With r2SCAN+rVV10, we obtain for a gain peak (mostly the twist of CH2 bonded to C and Si) in the infrared difference spectrum (after less before, reacting groups only, field normal to the surface, 20 cm-1 line width) of the step Si-H* + Si(nPr)(OMe)3 → Si-Si(nPr)(OMe)2* + MeOH on Si(100)-(2×1), with one H on each dimer atom (1.2 nm² cell) (remark: not checked against measurements; this method's intensities are noisy on Si and Ge, and weak ones by twofold or more; the product may have lower forms) an IR intensity increase ΔI per cell, as one line of the same peak height of 5.1 km/mol.
With r2SCAN+rVV10, we obtain for a gain peak (mostly the bend of OH bonded to two Hf) in the infrared difference spectrum (after less before, reacting groups only, field normal to the surface, 20 cm-1 line width) of the step O-H* + O-HfCl3* → (O)2HfCl2* + HCl (earlier: HfCl4 binds at O-H and loses Cl as HCl) on hydroxylated monoclinic HfO$_2$(-111) slab carrying 2.3 bridging and 2.3 terminal OH groups per square nanometer (in-plane cell area of 1.3 nm²) (remark: not checked against measurements; the product may have lower forms) an IR intensity increase ΔI per cell, as one line of the same peak height of 1.2 km/mol.
Calculations on a gain peak (mostly the symmetric C-H stretch of CH3 bonded to N) in the infrared difference spectrum (after less before, reacting groups only, field normal to the surface, 20 cm-1 line width) of the step O-H* + Hf(NEtMe)4 → O-Hf(NEtMe)3* + HNEtMe on α-cristobalite SiO2(101) with 4.9 single silanols per nm² (1.6 nm² cell) with r2SCAN+rVV10 (remark: not checked against measurements; the product may have lower forms) yield an IR intensity increase ΔI per cell, as one line of the same peak height of 120 km/mol.
Calculations on a gain peak (mostly the antisymmetric C-H stretch of CH3 bonded to N) in the infrared difference spectrum (after less before, reacting groups only, field normal to the surface, 20 cm-1 line width) of the step N-H* + HfCp(NMe2)3 → N-Hf(C5H5)(NMe2)2* + HNMe2 on NH$_2$/NH-terminated β-Si$_3$N$_4$(0001) (6.0 NH$_2$ nm⁻², 6.0 NH nm⁻²) (in-plane cell area of 1.5 nm²) with r2SCAN+rVV10 (remark: not checked against measurements; the product may have lower forms) yield an IR intensity increase ΔI per cell, as one line of the same peak height of 26 km/mol.
With r2SCAN+rVV10, we obtain for a gain peak (mostly the C-H stretch of CH3 bonded to N; the 3rd highest in wavenumber of 4 such) in the infrared difference spectrum (after less before, reacting groups only, field normal to the surface, 20 cm-1 line width) of the step Hf(NMe2)4 → Hf(NMe2)3* + NMe2* on clean Ru(0001) (in-plane cell area of 1.0 nm²) (remark: not checked against measurements; the product may have lower forms) an IR intensity increase ΔI per cell, as one line of the same peak height of 1.2 km/mol.
With r2SCAN+rVV10, we obtain for a gain peak (mostly the antisymmetric deformation of CH3 bonded to Si) in the infrared difference spectrum (after less before, reacting groups only, field normal to the surface, 20 cm-1 line width) of the step Si-H* + SiMe3(NMe2) → Si-SiMe3* + HNMe2 on 4H-SiC(0001), with one H on each top Si atom (1.0 nm² cell) (remark: not checked against measurements; the product may have lower forms) an IR intensity increase ΔI per cell, as one line of the same peak height of 3.7 km/mol.
With r2SCAN+rVV10, we obtain for a gain peak (mostly the scissor of NH2 bonded to Al and N) in the infrared difference spectrum (after less before, reacting groups only, field normal to the surface, 20 cm-1 line width) of the step N2H4(g) → N2H3* + H* (at two bonded surface atoms (bare Al and bare N)) on clean AlN(10-10) (in-plane cell area of 1.2 nm²) (remark: not checked against measurements; the product may have lower forms) an IR intensity increase ΔI per cell, as one line of the same peak height of 12 km/mol.
With r2SCAN+rVV10, we obtain for a gain peak (mostly the Ge-H stretch of GeH bonded to three Ge) in the infrared difference spectrum (after less before, reacting groups only, field normal to the surface, 20 cm-1 line width) of the step SiH3CH3(g) → SiH2CH3* + H* (at two bonded surface atoms (bare Ge and bare Ge)) on H-terminated Ge(110) (apart from the reaction site) (in-plane cell area of 1.4 nm²) (remark: not checked against measurements; this method's intensities are noisy on Si and Ge, and weak ones by twofold or more; the product may have lower forms) an IR intensity increase ΔI per cell, as one line of the same peak height of 26 km/mol.
With r2SCAN+rVV10, we obtain for a gain peak (mostly the C-H stretch of CH bonded to two C) in the infrared difference spectrum (after less before, reacting groups only, field normal to the surface, 20 cm-1 line width) of the step O-H* + Hf(MeCp)2Me(OMe) → O-Hf(MeCp)2(OMe)* + CH4 on surface-hydroxylated α-Al$_2$O$_3$(0001) with bridge-bonded OH at an areal density of 15.3 nm⁻² (in-plane cell area of 1.4 nm²) (remark: not checked against measurements; the product may have lower forms) an IR intensity increase ΔI per cell, as one line of the same peak height of 12 km/mol.